Simulation summary

Crystal	Symmetry	System	Functional	Remark	²⁹Si isotropic hyperfine coupling constant [MHz]	b(²⁹Si) (A∥ = a + 2b) [MHz]
diamond cubic Si	Fd-3m	As on Si's site next to Pt on Si's site, charge -1, spin 1, about C3v symmetry, nucleus: Si with 3 Si at 2.34 to 2.36 Å and 1 As at 2.37 Å, 3.88 Å from the atom with the most spin, mean of 3 alike	HSE06	the ground state is unsure; sensitive to the k-mesh; rough, as it's sensitive to the k-mesh; the isotropic part lacks core polarization	-10.2	-1.24
4H-silicon carbide	P6₃mc	H interstitial paired with Mg on the Si site, 4H polytype, charge +1, spin 1, on the quasi-cubic site of Si, about Cs symmetry, nucleus: Si with 4 C at 1.86 to 1.88 Å, 1.86 Å from the atom with the most spin, mean of 2 alike	PBEsol on HSE06 geometries	the isotropic part lacks core polarization	7.03	-0.47
zinc-blende Si₀.₅Ge₀.₅	-	silicon–germanium divacancy, an ordered alloy, charge -3, spin 1/2, about C1 symmetry, nucleus: Si with 4 Ge at 2.41 to 2.45 Å, 5.57 Å from the atom with the most spin	r2SCAN on HSE06 geometries	sensitive to the k-mesh; rough, as it's sensitive to the k-mesh; the isotropic part lacks core polarization	-28.1	-3.55
beta-silicon nitride	P6₃/m	vacancy on the N sublattice paired with Al on the Si site, charge -1, spin 1/2, on the N site with 3 Si at a mean 1.73 Å, about Cs symmetry, nucleus: Si with 3 N at 1.75 to 1.76 Å, 3.02 Å from the atom with the most spin	HSE06	the isotropic part lacks core polarization	-571	-31.1
hafnon (hafnium orthosilicate)	-	oxygen divacancy, charge -1, spin 1/2, about C1 symmetry, nucleus: Si with 3 O at 1.68 to 1.70 Å, 2.75 Å from the atom with the most spin	DD-PBE0 on HSE06 geometries	this charge is never the stable one; the isotropic part lacks core polarization	-6.15	-6.32
disilicon dinitride oxide	Cmc2₁	silicon–oxygen divacancy, charge -3, spin 1/2, about C1 symmetry, nucleus: Si with 3 N at 1.74 to 1.76 Å, with the most spin	r2SCAN on HSE06 geometries	the isotropic part lacks core polarization	-1125	-61.0
alpha-quartz SiO2	P3221	C on Si's site next to a vacancy of Si, charge -3, spin 1/2, about C1 symmetry, nucleus: Si with 4 O at 1.60 to 1.64 Å, 1.6 Å from the atom with the most spin	HSE06	HSE06, which gave the structure, may spread the hole too far; the isotropic part lacks core polarization	33.1	-2.29